Simulation summary

HSE06 predicts that a chemically disordered alloy of ZnGe0.107Si0.893As2 [I-42d, tetragonal] has a calculated bowing constant of the band gap of -0.01 eV.
HSE06 gives a chemically disordered alloy of In1.792Lu0.208O3 [Ia-3, cubic] a calculated bowing constant of the band gap of 0.22 eV.
HSE06 predicts that a random alloy of Cd0.875Zn0.125GeP2 [I-42d] has a calculated bowing constant of the band gap of 0.37 eV.
HSE06 gives a chemically disordered alloy of ZnGe0.5Si0.5As2 [I-42d, tetragonal] a calculated bowing constant of the band gap of 0.24 eV.